Calculated properties

CCSD(T)//ωB97X-D3(BJ) run on gas-phase dissociative electron attachment e⁻ + ZnMe(NMe2) → Zn(NMe2)⁻ + CH3 (remark: not checked against measurements) finished: thermodynamic energy threshold E_thr at 0 K = 1.91 eV
ωB97M-V//ωB97X-D3(BJ) run on gas-phase ion-pair formation e⁻ + NiCp(allyl) → NiCp⁺ + allyl⁻ + e⁻ (remark: not checked against measurements) finished: thermodynamic energy threshold E_thr at 0 K = 9.25 eV
CCSD(T)//ωB97X-D3(BJ) run on the gas-phase dissociative electron attachment e⁻ + TiCl2(NH3) → TiCl(NH3) + Cl⁻ (remark: not checked against measurements; a ground state's spin is unsure) finished: thermodynamic energy threshold E_thr at 0 K = 1.83 eV
CCSD(T)//ωB97X-D3(BJ) run on gas-phase dissociative electron attachment e⁻ + EtNH2 → NHEt⁻ + H, parent molecule: ethylamine (remark: not checked against measurements) finished: thermodynamic energy threshold E_thr at 0 K = 3.62 eV